TaNbCo3Al3 in P4mm, +1% biaxial strain in the (001) plane | r2SCAN | atomic volume: 13.8 A^3/atom